Calculated properties

crystal  space group  theory  volume per atom [A^3/atom]
LuMn3B2  P6/mmm  r2SCAN meta-GGA  12
W2TaHg3S6  #38  r2SCAN+rVV10  20
Be3MgO4  #31  r2SCAN meta-GGA  8
Sc2PdCaLi2Na4O8  #2  r2SCAN+rVV10  12
SnCo2Fe5  #166  r2SCAN meta-GGA  12
AlGaSe3  #160  r2SCAN+rVV10  23
BeCu6PdNi  #107  r2SCAN meta-GGA  11
RbKPt  Pnma  r2SCAN+rVV10  33
AgKS  #63  r2SCANh  27
Zn5(CN2)4(OH)F  #44  r2SCAN+rVV10  13
CaZnOSe  R3m  rev-vdW-DF2  19
AlHf3B8  #191  r2SCAN meta-GGA  10
V8Ni2O15  #15  r2SCAN meta-GGA  10
TiZrZn2N4  #156  DFT (PBEsol)  11
Sn2GeRuS4  #1  r2SCAN meta-GGA  22
double perovskite MnCoLu2O6  -  r2SCAN+U  11